compound  system  functional  alloy formation energy referenced to the corresponding Ge4SSe3 and Ge4STe3 sheets [meV/atom]
Ge8S2Te5Se  nanosheet  PBEsol  7.613